First-principles data

Ga5Rh6Sc (Cmmm) | r2SCAN | atomic volume: 14 Å³/atom